Hf₄VS₆Se₄ (P3m1, #156) by rVV10 → net spin moment 0.07 Bohr magnetons per atom